| Formula | System | Functional | Remark | Result |
|---|---|---|---|---|
| (0001) surface of ruthenium with every fcc hollow occupied by one hydrogen atom | C atom (in C5H9N2, which has no bond to the surface; bonded to H, C and N; one of 2 alike) of reacted 1,3-dimethylimidazol-2-ylidene (turned into C5H9N2 (with H from the slab, with no bond to the surface)), coverage 0.99 × 10¹⁴ cm⁻² | r²SCAN ΔSCF on r²SCAN+rVV10 geometries | not checked against measurements; other products may be lower; the hole is probably overscreened in this small cell; a charge-transfer final state, so the main line may lie higher | core-level C 1s binding-energy shift (relative to C bonded to H, C and N in gaseous IMe, after adding the adsorbate-free surface's work function) 0.63 eV; final-state (screening) part of the C 1s shift (relative to C bonded to H, C and N in gaseous IMe, after adding the adsorbate-free surface's work function) -2.55 eV |
| α-cristobalite SiO2(101) with 4.9 single silanols per nm² | C atom (in a molecule with no bond to the surface; bonded to H and 2 N) of intact adsorbed imidazole, coverage 0.61 per nm² | r²SCAN ΔSCF on r²SCAN+rVV10 geometries | not checked against measurements | core-level C 1s binding-energy shift (relative to C bonded to H and 2 N in gaseous imidazole) -0.09 eV; initial-state part of the C 1s shift (relative to C bonded to H and 2 N in gaseous imidazole) 0.73 eV; final-state (screening) part of the C 1s shift (relative to C bonded to H and 2 N in gaseous imidazole) -0.82 eV |
| hydroxylated monoclinic HfO2(-111) surface (2.3 terminal OH/nm², 2.3 bridging OH/nm²) | C atom (bonded to H, 2 C and Mg; one of 5 alike) of intact adsorbed MgCp2, coverage 0.76 × 10¹⁴ cm⁻² | HSE06 ΔSCF on r²SCAN+rVV10 geometries | not checked against measurements; partly dissociated, with a bond stretched by over 18% | C 1s core-level shift (CLS) referenced to the C atom with H, 2 C and Mg neighbors in an isolated MgCp2 molecule -1.45 eV |
| hydroxylated α-Al2O3(0001), with 15.3 bridging OH per nm² | C atom (in CH3O3S, which has no bond to the surface; bonded to 3 H and S) of reacted MeSO3H (split into CH3O3S (with no bond to the surface) and H (on O)), coverage 0.73 per nm² | PBEsol ΔSCF on r²SCAN+rVV10 geometries | not checked against measurements; other products may be lower | C 1s binding energy shift with respect to C bound to 3 H and one S in gaseous methanesulfonic acid -2.06 eV |
| Si(100)-(2×1):H,OH with one of each on every dimer and all OH along the same edge of the row | C atom (in C12H33HfN4; bonded to 3 H and C; C-C 1.53 Å; one of 3 alike) of reacted Hf(NEtMe)4 (turned into C12H33HfN4 (with H from the slab, on O)), coverage 0.42 × 10¹⁴ cm⁻² | HSE06 ΔSCF on r²SCAN+rVV10 geometries | not checked against measurements; other products may be lower | BE(C 1s) − BE(C 1s of C bonded to 3 H and one C in Hf(NEtMe)4 gas) -0.46 eV |
| bare (110)-oriented molybdenum surface | C atom (bonded to O and Ru, and to 3 Mo of the surface) of intact adsorbed RuCpEt(CO)2, coverage 0.89 × 10¹⁴ cm⁻² | RPBE ΔSCF on r²SCAN+rVV10 geometries | not checked against measurements | core-level C 1s binding-energy shift (relative to C bonded to O and Ru in gaseous RuCpEt(CO)2, after adding the adsorbate-free surface's work function) -3.21 eV |